Relaxed structures from a DFT study of a free-standing (010) film of 3 cation layers cut from θ (C2/m) Al2O3; indexed on a 11.8 × 2.9 × 5.6 Å cell, bare

They can include metastable forms, forms that only their symmetry keeps from distorting, and reference structures, such as a clean host or a free molecule. Many lattices were held, and may come from another functional. Learned potentials proposed many of the starting structures, and made any amorphous part.

A film (12 Al and 18 O atoms), relaxed in r2SCAN+rVV10:
30
Lattice="5.6099 0 0 2.7547 11.4199 0 0 0 19.3" pbc="T T F"
O 4.122 3.482 7.023
O 1.258 2.971 7.15
O 4.37 7.249 7.849
Al 2.721 3.599 7.911
Al 1.255 1.34 7.959
Al 5.46 3.68 8.006
O 4.106 11.095 8.071
O 6.93 11.167 8.143
O 7.001 7.761 8.34
Al 2.911 6.826 8.6
Al 6.895 9.52 8.643
O 2.483 5.066 8.828
O 2.636 2.075 9.049
O 5.582 2.094 9.107
O 5.541 5.031 9.104
Al 5.401 6.974 9.247
Al 4.114 0.989 9.338
Al 4.112 10.445 9.692
O 2.585 9.498 9.95
O 5.62 9.506 9.971
Al 1.309 4.991 10.242
O 3.724 7.069 10.281
Al 1.353 1.982 10.541
O 6.697 6.688 10.659
O 1.289 0.325 10.833
O 4.071 0.483 10.972
O 1.443 3.559 11.143
Al 2.39 7.883 11.087
Al 6.878 10.218 11.223
O 7.382 8.961 12.277
